First-principles data

crystal & symmetry & functional & modulus of elasticity in shear [GPa] & elastic modulus (E) [GPa] \\
\hline
Be3SiAs2Te2 & Cmm2 & DFT (r2SCAN) & 51 & 124 \\
Si₅V₆ & Ibam, orthorhombic & DFT (r2SCAN) & 131 & 316 \\
BaCsP & P4/nmm, tetragonal & r²SCAN+rVV10 & 6.3 & 16.7 \\
Cu₃S₂Tl & P-3m1, trigonal & DFT (r2SCAN) & 11 & 29 \\
As₆Ir₇Lu₄ & Im-3m, cubic & DFT (r2SCAN) & 64 & 171 \\
O₆ScTa₃ & P-62m, hexagonal & DFT (r2SCAN) & 109 & 274 \\
ordered CdSe₁.₅S₀.₅ & P2₁, monoclinic & r²SCAN+rVV10 & 23 & 62 \\
AgAlGaNaO₄ & P2₁, monoclinic & r²SCAN+rVV10 & 34 & 92 \\
Ba2BiH2 & I4/mmm & r²SCAN+rVV10 & 15 & 38 \\
Ac₂MnO₄ & P4₂/ncm, tetragonal & DFT (r2SCAN) & 45 & 119 \\
GeTcZr & P-62m, hexagonal & DFT-PBEsol & 112 & 284 \\
AsLaO & I4₁/amd, tetragonal & DFT (r2SCAN) & 38 & 98 \\
Ca4YScN4 & P2/m & DFT (r2SCAN) & 23 & 61 \\
NaO₆ScSe₂ & P-3, trigonal & r²SCAN+rVV10 & 22 & 53 \\
As₂O₈SrZn₂ & P2₁/c, monoclinic & DFT (r2SCAN) & 21 & 56 \\
MgTiSb2O8 & Immm & DFT (r2SCAN) & 106 & 269 \\
Co₇Mn & Im-3m, cubic & DFT (r2SCAN) & 108 & 273 \\
AlF₅Sn & P2₁/c, monoclinic & DFT (r2SCAN) & 16 & 40 \\
In₄S₃ & P4₂/m, tetragonal & DFT (r2SCAN) & 12 & 30 \\
BiSbZn & P4₁2₁2, tetragonal & r²SCAN+rVV10 & 19 & 50 \\
ordered Hf₀.₇₅Zr₀.₂₅C & R-3m, rhombohedral & DFT (r2SCAN) & 189 & 449 \\
Br₂CdClCs & P4/mmm, tetragonal & DFT (r2SCAN) & 15 & 39 \\
orthorhombic CuO₂Sr & - & r²SCAN+U & 48 & 125 \\
Co₂Hf₂SbSn & P-4m2, tetragonal & DFT (r2SCAN) & 64 & 167 \\